Computed values

## Al diffusion along the Σ9 (221)[1-10] symmetric tilt grain boundary in fcc Cu
r2SCAN results
remark: this method missed its lab check
Em of the Al–vacancy complex on Cu sites, ∥ [1-10]: 0.52 eV
Em of the Al–vacancy complex on Cu sites, ∥ [11-4]: 0.52 eV
activation energy for migration of the Al interstitial or interstitialcy along [1-10]: 0.40 eV
activation energy for migration of the Al interstitial or interstitialcy along [11-4]: 0.61 eV

## Al diffusion along the coincidence interface of Cu(111) with two sheets of 2H-MoS2, matched at 19:12 surface cells, rotated by 6.6°, MoS2 strained by -0.2% and -0.2%
RPBE+D4 results
remark: the same calculation in r2SCAN missed its lab check; an idealized interface
Em of the Al–vacancy complex on Cu sites, ∥ [-101]: 1.23 eV
Em of the Al–vacancy complex on Cu sites, ∥ [1-21]: 1.23 eV